Relaxed structures from a DFT study of the etch step *Sr + *OH + HBr(g) → *Sr-Br + H2O(g) (HBr turning OH into H2O, with its Br going to Sr; once the site has reacted with 1 HBr) on bare tetragonal SrTiO3(001), SrO-ended

They can include metastable forms and reference structures, such as a clean host or a free molecule. Learned potentials proposed many of the starting structures, and made any amorphous part.

A slab (Br2O55Sr24Ti16), relaxed in r2SCAN+rVV10 with the first 40 atoms held:
97
Lattice="11.0046 0 0 0 11.0046 0 0 0 25" pbc="T T F"
O 5.495 0.001 6
O 10.998 0.001 6
O 2.754 2.752 6
O 8.257 2.752 6
O 5.495 5.503 6
O 10.998 5.503 6
O 2.754 8.255 6
O 8.257 8.255 6
Sr 2.751 0.003 6.193
Sr 8.253 0.003 6.193
Sr 5.499 2.754 6.193
Sr 11.001 2.754 6.193
Sr 2.751 5.505 6.193
Sr 8.253 5.505 6.193
Sr 5.499 8.256 6.193
Sr 11.001 8.256 6.193
Ti 5.501 0.002 7.918
Ti 11.003 0.002 7.918
Ti 2.749 2.753 7.918
Ti 8.252 2.753 7.918
Ti 5.501 5.505 7.918
Ti 11.003 5.505 7.918
Ti 2.749 8.256 7.918
Ti 8.252 8.256 7.918
O 4.061 1.313 7.957
O 9.564 1.313 7.957
O 1.31 1.441 7.95
O 6.812 1.441 7.95
O 4.188 4.064 7.957
O 9.69 4.064 7.957
O 1.437 4.192 7.951
O 6.939 4.192 7.951
O 4.061 6.816 7.957
O 9.564 6.816 7.957
O 1.31 6.943 7.95
O 6.812 6.943 7.95
O 4.188 9.567 7.957
O 9.69 9.567 7.957
O 1.437 9.694 7.951
O 6.939 9.694 7.951
Sr 2.828 0.003 9.927
O 2.671 2.722 9.912
O 8.291 2.719 9.92
Sr 5.511 2.764 9.928
Sr 10.992 2.828 9.924
O 0.021 5.485 9.899
Sr 2.757 5.507 9.929
O 5.506 5.503 9.893
Sr 8.242 5.491 9.936
Sr 0.014 8.18 9.92
O 2.697 8.306 9.928
O 8.266 8.33 9.927
O 5.524 10.977 9.908
Sr 8.178 10.999 9.936
Sr 5.507 8.247 9.953
O 0.004 10.989 9.962
O 4.176 1.464 11.78
O 6.801 4.046 11.85
O 4.047 4.201 11.829
O 6.956 6.796 11.836
O 4.191 6.951 11.837
O 9.731 6.956 11.791
Ti 10.992 10.997 11.754
Ti 5.492 0.001 11.929
O 6.974 1.284 11.862
Ti 2.753 2.746 11.928
O 1.299 4.056 11.878
O 9.559 4.197 11.877
Ti 5.507 5.506 11.897
Ti 10.993 5.506 11.901
O 1.443 6.813 11.88
O 4.034 9.721 11.893
O 9.759 1.444 12.025
Ti 8.247 2.717 11.964
Ti 2.763 8.249 11.971
Ti 8.252 8.247 11.964
O 6.786 9.546 12.013
O 1.411 1.265 12.064
O 1.252 9.59 12.076
O 9.565 9.765 12.073
Sr 2.883 0.011 13.739
Sr 5.477 2.786 13.668
Sr -0.001 2.885 13.692
Sr 2.78 5.492 13.653
Sr 8.223 5.48 13.677
Sr 10.975 8.107 13.711
O 5.398 0.216 13.766
O 2.823 2.812 13.818
O 8.192 2.807 13.834
O 5.484 5.505 13.8
O 10.987 5.506 13.822
O 8.346 8.041 13.785
O 2.816 8.174 13.838
Sr 5.515 8.174 13.837
Sr 8.007 10.944 13.897
Br 11.003 0.017 15.111
Br 6.619 9.536 16.33
